Simulation summary

crystal & space group & case & method & result & measured \\
\hline
Mg2Zn5Te7 & R3m & - & r2SCAN & calculated density 5.015 g/cm³; mean nearest-neighbour distance 2.673 angstrom; a-axis length 4.378 angstrom; c 75.93 angstrom; average nearest-neighbor distance at the 4-coordinate Te site 2.692 angstrom & - \\
HfNi4 & I4/m & - & r2SCAN & calculated density 11.17 g/cm³; mean nearest-neighbour distance 2.449 angstrom; a-axis length 5.797 angstrom; c 3.656 angstrom; average nearest-neighbor distance at the 12-coordinate Hf site 2.623 angstrom & - \\
Mg6SeS5 & No. 189 & - & r2SCAN & calculated density 2.934 g/cm³; mean nearest-neighbour distance 2.592 angstrom; a-axis length 6.375 angstrom; c 6.193 angstrom; mean interatomic distance between selenium and its 6 nearest neighbouring atoms 2.682 angstrom; mean interatomic distance between sulfur and its 6 nearest neighbouring atoms 2.619 angstrom & - \\
carbon dioxide & No. 167 & - & r2SCAN+D3(BJ) & calculated density 1.750 g/cm³; mean nearest-neighbour distance 1.160 angstrom; minimum first-shell coordination distance d_min of O 1.160 angstrom; longest O–X distance (X = first-shell neighbor) 1.160 angstrom & CO2 (dry ice, Pa-3): density = 1560 kg/m³ \\
In2CaS3O & No. 8 & - & PBEsol & calculated density 4.348 g/cm³; mean nearest-neighbour distance 2.379 angstrom; a-axis length 13.03 angstrom; lattice constant b 3.757 angstrom; c 6.188 angstrom; cell angle beta (conventional cell) 105.6 degrees & - \\
MgSrRh4 & F-43m & - & r2SCAN & calculated density 8.293 g/cm³; mean nearest-neighbour distance 2.790 angstrom; a-axis length 7.485 angstrom; average nearest-neighbor distance at the 16-coordinate Sr site 3.139 angstrom & - \\
HgCd2SeTe2 & No. 156 & - & r2SCAN & calculated density 6.338 g/cm³; mean nearest-neighbour distance 2.756 angstrom; a-axis length 4.547 angstrom; c 11.12 angstrom; average nearest-neighbor distance at the 4-coordinate Hg site 2.782 angstrom & - \\
SnSiO4 & No. 82 & at p = 7.5 GPa & r2SCAN & calculated density 4.610 g/cm³; mean nearest-neighbour distance 1.677 angstrom; minimum first-shell coordination distance d_min of Si 1.625 angstrom; longest Si–X distance (X = first-shell neighbor) 1.625 angstrom; volumetric strain -29.21 % & - \\
Mg3BeS4 & No. 215 & - & r2SCAN & calculated density 2.138 g/cm³; mean nearest-neighbour distance 2.270 angstrom; a-axis length 5.465 angstrom; mean interatomic distance between magnesium and its 4 nearest neighbouring atoms 2.439 angstrom & - \\
Pd2SrP4 & No. 139 & - & r2SCAN & calculated density 5.192 g/cm³; mean nearest-neighbour distance 2.387 angstrom; a-axis length 6.925 angstrom; c 5.660 angstrom; average nearest-neighbor distance at the 24-coordinate Sr site 3.641 angstrom & - \\
CuLaS2 & No. 51 & - & r2SCAN & calculated density 4.454 g/cm³; mean nearest-neighbour distance 2.532 angstrom; a-axis length 5.844 angstrom; lattice constant b 5.806 angstrom; c 5.858 angstrom; average nearest-neighbor distance at the 2-coordinate Cu site 2.152 angstrom & CuLaS2 (monoclinic, P21/c): density = 5.29 g/cm³ (single crystal, directly measured density) \\
IrLiS2 & No. 164 & - & r2SCAN & calculated density 6.883 g/cm³; mean nearest-neighbour distance 2.459 angstrom; a-axis length 3.613 angstrom; c 5.618 angstrom; average nearest-neighbor distance at the 8-coordinate Li site 2.687 angstrom & - \\
AuRb2Cl & No. 123 & - & HSE06 & calculated density 4.915 g/cm³; mean nearest-neighbour distance 3.501 angstrom; a-axis length 4.051 angstrom; c 8.303 angstrom; average nearest-neighbor distance at the 8-coordinate Cl site 3.464 angstrom & - \\
lithium indium disulfide & No. 140 & - & r2SCAN & calculated density 3.703 g/cm³; mean nearest-neighbour distance 2.634 angstrom; a-axis length 7.153 angstrom; c 6.517 angstrom; average nearest-neighbor distance at the 10-coordinate Li site 3.114 angstrom & LiInS2 (orthorhombic, Pna21): density = 3.54 g/cm³ \\
HfAgZnIn & P4mm & - & r2SCAN & calculated density 10.46 g/cm³; mean nearest-neighbour distance 2.823 angstrom; a-axis length 3.097 angstrom; c 7.720 angstrom; average nearest-neighbor distance at the 13-coordinate Hf site 3.059 angstrom & - \\
InCsSe2 & No. 15 & - & r2SCAN & calculated density 4.376 g/cm³; mean nearest-neighbour distance 2.900 angstrom; a-axis length 8.297 angstrom; lattice constant b 12.42 angstrom; c 6.661 angstrom; cell angle beta (conventional cell) 116.3 degrees & - \\
FeSe & P63/mmc & - & PBEsol & calculated density 7.716 g/cm³; mean nearest-neighbour distance 2.450 angstrom; a-axis length 3.708 angstrom; c 4.873 angstrom; average nearest-neighbor distance at the 6-coordinate Fe site 2.454 angstrom & a = 3.62, c = 5.92 Å (NiAs type, 298 K); FeSe (P4/nmm): density = 6.7 g/cm³ (300 K) \\
BiCdTlCl6 & No. 149 & - & r2SCAN & calculated density 4.215 g/cm³; mean nearest-neighbour distance 2.719 angstrom; a-axis length 6.976 angstrom; c 6.904 angstrom; average nearest-neighbor distance at the 6-coordinate Bi site 2.729 angstrom & - \\
GaSbO3 & No. 160 & - & r2SCAN & calculated density 6.285 g/cm³; mean nearest-neighbour distance 1.928 angstrom; a-axis length 5.572 angstrom; c 7.060 angstrom; average nearest-neighbor distance at the 6-coordinate Ga site 2.026 angstrom & - \\
Be3HgS2Te2 & No. 156 & - & r2SCAN & calculated density 4.924 g/cm³; mean nearest-neighbour distance 2.323 angstrom; a-axis length 3.473 angstrom; c 17.66 angstrom; average nearest-neighbor distance at the 4-coordinate Be site 2.297 angstrom & - \\
ScInN2 & Pmmn & - & r2SCAN & calculated density 6.455 g/cm³; mean nearest-neighbour distance 2.258 angstrom; a-axis length 3.260 angstrom; lattice constant b 4.596 angstrom; c 6.448 angstrom; average nearest-neighbor distance at the 6-coordinate In site 2.321 angstrom & - \\
Ge7Sn & No. 8 & - & r2SCAN & calculated density 5.358 g/cm³; mean nearest-neighbour distance 2.475 angstrom; a-axis length 13.58 angstrom; lattice constant b 4.093 angstrom; c 7.103 angstrom; cell angle beta (conventional cell) 99.97 degrees & - \\
AuMgAs & No. 186 & - & PBEsol & calculated density 8.564 g/cm³; mean nearest-neighbour distance 2.687 angstrom; a-axis length 4.284 angstrom; c 7.227 angstrom; average nearest-neighbor distance at the 12-coordinate Mg site 3.089 angstrom & - \\
WPtPbO6 & No. 149 & - & HSE06 & calculated density 8.862 g/cm³; mean nearest-neighbour distance 1.999 angstrom; a-axis length 5.249 angstrom; c 5.357 angstrom; average nearest-neighbor distance at the 6-coordinate Pb site 2.555 angstrom & - \\
TlAuYLi & No. 216 & - & r2SCAN & calculated density 10.21 g/cm³; mean nearest-neighbour distance 2.973 angstrom; a-axis length 6.866 angstrom; average nearest-neighbor distance at the 8-coordinate Tl site 2.973 angstrom & - \\
In3AlS4 & No. 221 & - & PBEsol & calculated density 5.008 g/cm³; mean nearest-neighbour distance 2.746 angstrom; a-axis length 5.492 angstrom; average nearest-neighbor distance at the 6-coordinate S site 2.746 angstrom & - \\
NbO2 & R3m & - & r2SCAN+D3(BJ) & calculated density 5.638 g/cm³; mean nearest-neighbour distance 2.069 angstrom; a-axis length 2.959 angstrom; c 14.56 angstrom; average nearest-neighbor distance at the 3-coordinate O site 2.069 angstrom & NbO2 (I41/a): density = 5.9 g/cm³ (single crystal, 293 K) \\
Fe4RuNb & No. 216 & - & r2SCAN & calculated density 8.767 g/cm³; mean nearest-neighbour distance 2.544 angstrom; a-axis length 6.813 angstrom; average nearest-neighbor distance at the 16-coordinate Nb site 2.856 angstrom & - \\
HfAg2LiNaS4 & No. 111 & - & r2SCAN & calculated density 4.107 g/cm³; mean nearest-neighbour distance 2.502 angstrom; a-axis length 6.047 angstrom; c 6.109 angstrom; mean interatomic distance between silver and its 4 nearest neighbouring atoms 2.596 angstrom; mean interatomic distance between lithium and its 4 nearest neighbouring atoms 2.486 angstrom & - \\
Rh2Ti2AsP & No. 115 & - & r2SCAN & calculated density 6.970 g/cm³; mean nearest-neighbour distance 2.499 angstrom; a-axis length 4.092 angstrom; c 5.797 angstrom; average nearest-neighbor distance at the 4-coordinate Ti site 2.508 angstrom & - \\
RbPdH3 & P63/mmc & - & PBEsol & calculated density 4.078 g/cm³; mean nearest-neighbour distance 2.036 angstrom; a-axis length 5.918 angstrom; c 5.234 angstrom; average nearest-neighbor distance at the 6-coordinate Rb site 2.997 angstrom & - \\
Ga3AlBa4O10 & No. 42 & - & r2SCAN & calculated density 5.846 g/cm³; mean nearest-neighbour distance 2.015 angstrom; a-axis length 8.083 angstrom; lattice constant b 17.06 angstrom; c 7.788 angstrom; average nearest-neighbor distance at the 7-coordinate Ba site 2.727 angstrom & - \\